crystal, system, functional, remark, "decadic logarithm of the rate per available site in 1/s, from the gas phase over the barrier, at 1 Torr and 100 °C", "decadic logarithm of the rate per available site in 1/s, from the gas phase over the barrier, at 1 Torr and 200 °C", "decadic logarithm of the rate per available site in 1/s, from the gas phase over the barrier, at 1 Torr and 300 °C", "decadic logarithm of the rate per available site in 1/s, from the gas phase over the barrier, at 1 Torr and 400 °C", "log₁₀ of the first-order rate constant for reaction from the adsorbed state, in s⁻¹, at 100 °C", "log₁₀ of the first-order rate constant for reaction from the adsorbed state, in s⁻¹, at 200 °C"
SiO2(101) surface (α-cristobalite) bearing 4.9 OH/nm² as single silanols, "reaction O-Sb(OEt)2* + H2S → O-Sb(OEt)(SH)* + EtOH (co-reactant's ligand exchange; following O-H* + Sb(OEt)3 → O-Sb(OEt)2* + EtOH; the grafted Sb is bonded to one O of the surface), surface cell area 1.63 nm²", transition-state theory on rev-vdW-DF2//r²SCAN+rVV10, r2SCAN+rVV10 missed its lab check on barriers, 0.5, 0.7, 0.8, 1.0, 6.1, 7.2